- C2 Hf1 Si1 Ta2 in P3m1, no. 156: PBE V/N 13.7 Å³ per atom
- Cd2STe in P3m1, +0.5% uniaxial strain along [11-20]: PBE+D3 V/N 30.1 Å³ per atom
- Co3 Pd1 in Imm2, no. 44, under biaxial strain of -1.2% in the (010) plane: PET-OMat-S (machine-learned potential) V/N 11.9 Å³ per atom
- Si2GeSn in P3m1, +0.75% uniaxial strain along [11-20]: r²SCAN V/N 24.4 Å³ per atom